Simulation summary

Q: What does r²SCAN+rVV10 give for the etch step *Al + *NH + HCl(g) + H2O(g) → *Al-Cl + *NH-H + H2O(g) (HCl splitting its H-Cl bond over Al and NH, with H2O as the proton's relay) on AlN(10-10) surface passivated with one fluorine atom on every top-layer aluminum and one hydrogen atom on every top-layer nitrogen (supercell cross-section 0.93 nm²)?
A: The Al-Cl distance at the transition state (a bond that the reaction forms) is 2.29 Å, the O-H distance at the transition state (a bond that the reaction forms) is 0.97 Å, the N-H distance at the transition state (a bond that the reaction forms) is 1.05 Å, the chlorine–hydrogen separation in the transition state for the bond that breaks is 2.57 Å and the oxygen–hydrogen separation in the transition state for the bond that breaks is 1.79 Å.

Q: What does r²SCAN+rVV10 give for the etch step *AlCl2 + *Cl → AlCl3(g) (the Al is an adatom, and takes Cl from the terrace) on RuAl(110) at a terrace Cl density of 1.0 per nm² (1.00 nm^2 surface supercell) (remark: r2SCAN+rVV10's magnetism here may be an artefact)?
A: The aluminum-chlorine distance in the transition-state geometry, for the bond that forms is 2.51 Å, the r‡(Ru-Cl), shorter of two cleaved bonds is 2.74 Å, the Ru-Cl interatomic distance at the saddle point, longer of two bonds the reaction breaks is 2.76 Å and the minimum possible magnitude of the TS imaginary frequency is 71 cm⁻¹.